Computed values

r²SCAN run on O-site N near the a-Al2O3/a-InGaZn4O7 interface, distance to interface 1 = 1.0 Å, in a-InGaZn4O7, nearest neighbors 1 × Al, 2 × Ga, 1 × Zn (remark: one site in one model; one charge is only metastable; the glass itself may hold the carrier; includes a wider rearrangement of the stack; not converged with the cell's size; the same calculation in HSE06 missed its lab check) finished: (+4/+3) charge transition level above the VBM of amorphous InGaZn4O7 = -0.46 eV
HSE06 run on S-decorated O vacancy near the interface of amorphous HfO2 on amorphous InGaZn4O7, within non-crystalline HfO2, 0.2 Å from interface no. 1 (remark: one site in one model; a metastable level; the defect moves or rebonds away from this site; includes a wider rearrangement of the stack; an unsure charge correction; its depth differs with its charge; this method missed its lab check) finished: (+5/+4) charge transition level above the VBM of amorphous InGaZn4O7 = 1.58 eV